First-principles data

Within r2SCAN+rVV10, rhombohedral GeBi₂Te₄ (R3̄m, #166) is found to have a CBM effective mass of 0.16 m_e.

CsRbKCrF6 (F-43m) was studied in DFT-PBEsol, where its CBM effective mass equals 2.56 m_e.

Within revPBE, orthorhombic IrSbS (Pmn2₁, #31) is found to have a CBM effective mass of 0.46 m_e.

Within GLLB-SC, monoclinic Mo₂S₃Te (Cm, #8) is found to have a CBM effective mass of 0.74 m_e.

Au3NbSe3S (R3m) was studied in PW91, where its CBM effective mass equals 0.21 m_e.

monoclinic indium gallium aluminum phosphide In₅GaAl₄P₁₀ (Pm, #6) was studied in TPSS (remark: doubtful), where its CBM effective mass equals 0.37 m_e.

Within PBE+D3, monoclinic SnGeSi₄O₁₂ (C2, #5) is found to have a CBM effective mass of 0.66 m_e.

A 2D sheet of rhombohedral Zn₂PI (R3m, #160) (number of layers: 3) was studied in PBE+D3(BJ), where its CBM effective mass equals 0.18 m_e.

Within PBEsol+SOC, trigonal barium calcium rhenium hydride BaCaRe₂H₁₈ (P3̄m1, #164) is found to have a CBM effective mass of 1.43 m_e.

triclinic Zr₂Br₅Cl₃ (P1, #1) was studied in PBE+D3(BJ) (remark: doubtful), where its CBM effective mass equals 3.42 m_e.

rhombohedral Be₃ZnSSe₃ (R3m, #160) was studied in r2SCAN+rVV10, where its CBM effective mass equals 0.39 m_e.

Within DFT-PBE, a 2D sheet of Pb₄SO₃ is found to have a CBM effective mass of 0.41 m_e.

Within rev-vdW-DF2, orthorhombic WSeTe (Pnnm, #58) is found to have a CBM effective mass of 0.43 m_e.

Within PBE+D3(BJ), 3R-moly disulfide (R3m, #160) is found to have a CBM effective mass of 0.61 m_e. Measurements on MoS2 (P63/mmc) find an electron mass of 0.85 m_e (approximate, electron-doped surface layer, density of order 1e13 cm-2, ARPES).

A sheet of Bi2Sb2S3Te2Se (Cm) (2 layers) was studied in PBE+D3(BJ), where its CBM effective mass equals 0.27 m_e.

A 2D sheet of trigonal HfSSe (P3m1, #156) (1-layer) was studied in DFT-PBE, where its CBM effective mass equals 0.37 m_e.